DFT results

In_Si point defect in layer 1 of Si0.5Ge0.5/a-Ti0.33(Si,Ge)0.67 interface sample 3 (site 2, coordination environment: 1 Ti, 3 Ge, 1 Si) by DFT (r2SCAN) => volume added by the dopant 10.2 Å³, energy left once the dopant is taken out 0.00071 eV, volume change left once the dopant is taken out, in size 0.17 Å³
O hopping along Si⁰-Ge(for Si³⁺)-SiH2(for O) at a Si(111)/SiO2 interface, model E (entry 33: Si-Si 2.43 Å, Si-O-Si 131°) at -3.0% strain by PET-MAD (a learned potential) => energy change in the hop -0.146 eV, migration barrier 1.66 eV
oxygen atom moving along Si(III)-Si(III)-O at the interface between (001)-oriented silicon and SiO2 (model B, entry no. 1, Si-Si bond length of 2.26 Å and Si-O-Si bond angle of 123 degrees) under an applied strain of -5.0% by r²SCAN (CP2K, on a learned potential's structure, mesh: 2) => energy change in the hop 6.39 eV, migration barrier 6.93 eV
substitutional P at the Ge site with 6 Ti and 2 Si neighbours (site 6) in the amorphous layer of the a-Ti0.33(Si,Ge)0.67/Si0.5Ge0.5 contact (sample 4) by PET-MAD (a learned potential, unrelaxed) => segregation energy from the bulk -0.889 eV
germanium diffusing by the O-Si⁴⁺-O route where SiO2 meets the Si(001) substrate (interface model A, around site 19, Si-O-Si bridging angles 144° and 155°) by HSE06 (CP2K, on a learned potential's structure) => energy change in the hop 1.18 eV, migration barrier 1.97 eV
B jump via O–Si⁴⁺–O in a-SiO2 (model B, strain ε = +8.0%, site 112, θ(Si–O–Si) = 145°, 138°) by PET-MAD (a learned potential) => energy change in the hop -1.17 eV, migration barrier 3.95 eV
F2(H3C)Si-OSiF3 + HF + CH3OH reaction by OrbMol (a learned potential, on PBE0 structures) => barrier 0.340 eV, reaction energy -0.199 eV
a Σ11(113) grain boundary in Mo with S in hole 1 by LDA (CP2K, unrelaxed, minimal basis) => specific resistance 0.5706 fΩ m²
chemisorbed oxygen on Re(0001) with +3% lattice strain by BEEF-vdW (VASP, free layers: 2, layers: 4) => O adsorption energy at 1/4 ML -3.60 eV, O adsorption energy from 1/4 to 1/2 ML -3.49 eV, change in work function at 1/4 ML 0.06 eV, upright O vibration at 1/4 ML 498 cm⁻¹
N diffusion hop along the C–O–Si⁴⁺ path with C on one Si⁴⁺ site in a-SiO2 (model A, across 1, ∠Si–O–Si = 119°) by HSE06 (CP2K, on a learned potential's structure) => formation energy relative to the atom in crystalline Si 1.54 eV, energy change in the hop 0.934 eV, migration barrier 3.24 eV
carbon atom moving along the Si⁰–Si²⁺–NH pathway (O replaced by NH) in model A of the interface between (001) silicon and SiO2 (entry 66, with Si–Si distance 2.33 Å and Si–O–Si angle 161°) by PET-MAD (a learned potential) => energy change in the hop 1.58 eV, migration barrier 1.73 eV
In for Si in plane 1 (site 1, with 4 Ti and 3 Si as neighbours) at a contact of amorphous Ti0.50Si0.50 on Si, sample 3 by a tunnelling model on r²SCAN (VASP, relaxed, spin orbit: False) => log10 of the contact resistivity in Ω cm² -8.60
C hop NH (O site) → Ge (Si⁴⁺ site) → NH (O site) at SiO2/Si(001) (model A, around site 4, Si-O-Si = 126° and 162°, ε = -4.5%) by PET-MAD (a learned potential) => energy change in the hop 1.61 eV, migration barrier 3.08 eV
adsorbed oxygen on a single-layer Re skin on W(110) (slab strained by -4.9%) by PET-MAD (a learned potential) => O adsorption energy at 1/4 ML -3.81 eV, O adsorption energy from 1/4 to 1/2 ML -3.91 eV, O adsorption energy from 1/2 to 1 ML -3.33 eV, upright O vibration at 1/4 ML 531 cm⁻¹
Σ5(310) grain boundary in W with B at interstitial site 2 and C at interstitial site 3 (2-fold supercell) by PET-MAD (a learned potential) => segregation energy per defect -2.40 eV, boundary energy -0.277 J/m², excess volume 0.627 Å
In-doped a-Mo0.33Si0.67/Si contact sample 1 (dopant on Si site 4, layer 2, coordination: 1 Mo + 2 Si) by a tunnelling model on r²SCAN (VASP, relaxed, spin orbit: False) => log10 of the contact resistivity in Ω cm² -8.87